{"formula": "ε-Fe3Ge (10-10) surface", "case": "13.1 Å film", "xc": "DFT (r2SCAN)", "density of states within about 0.2 eV of the Fermi level [states/eV per atom]": 0.557, "spin polarisation near the Fermi level [%]": -26.91, "largest spin moment on one atom [μB]": 2.740}
{"formula": "tetragonal Rh5AgIn4", "sg": "P4/mmm", "xc": "hybrid DFT (HSE06)", "density of states within about 0.2 eV of the Fermi level [states/eV per atom]": 0.240}
{"formula": "rhombohedral Ba2Pt2Al (10-10) surface", "sg": "R-3m", "case": "5.0 Å film", "xc": "DFT-PBEsol", "remark": "doubtful: the cells may differ in a second way, such as a distortion that only some of them made, so their differences needn't come from the stated change", "density of states within about 0.2 eV of the Fermi level [states/eV per atom]": 0.595}
{"formula": "MgNi2Al", "sg": "Fm-3m", "case": "(110) surface, 10.3 Å film", "xc": "DFT (r2SCAN)", "density of states within about 0.2 eV of the Fermi level [states/eV per atom]": 0.530}
{"formula": "BaGa", "sg": "I4/mmm", "case": "(100) surface, 3.7 Å film", "xc": "v2-sregTM", "density of states within about 0.2 eV of the Fermi level [states/eV per atom]": 1.376}
{"formula": "tetragonal Nb2Mo3 (110) surface", "sg": "P4/mmm", "case": "4.5 Å film", "xc": "DFT-PBEsol", "remark": "doubtful", "density of states within about 0.2 eV of the Fermi level [states/eV per atom]": 1.528}
{"formula": "orthorhombic Ba3Sr3Mg2 (010) surface", "sg": "Immm", "case": "8.9 Å film", "xc": "hybrid DFT (HSE06)", "density of states within about 0.2 eV of the Fermi level [states/eV per atom]": 1.103}
{"formula": "tetragonal TiTaIr2 (110) surface", "sg": "P4/mmm", "case": "6.1 Å film", "xc": "DFT-PBEsol", "density of states within about 0.2 eV of the Fermi level [states/eV per atom]": 0.868}
{"formula": "orthorhombic Rh3CuZn2 (010) surface", "sg": "Cmmm", "case": "18.9 Å film", "xc": "HISS", "density of states within about 0.2 eV of the Fermi level [states/eV per atom]": 0.414}
{"formula": "MgPdGa", "sg": "I4mm", "case": "(100) surface, 6.5 Å film", "xc": "DFT-PBEsol", "remark": "doubtful", "density of states within about 0.2 eV of the Fermi level [states/eV per atom]": 0.369}
{"formula": "SrCa2Ga2", "sg": "P4/mbm", "case": "(100) surface, 12.3 Å film", "xc": "BLYP", "remark": "doubtful", "density of states within about 0.2 eV of the Fermi level [states/eV per atom]": 0.802}
{"formula": "Ni5GeAs2", "case": "thin (001)-oriented layer, about 11 Å thick (on the ordered crystal's own axes), with Sb for the outermost As", "xc": "DFT (r2SCAN)", "density of states within about 0.2 eV of the Fermi level [states/eV per atom]": 0.569}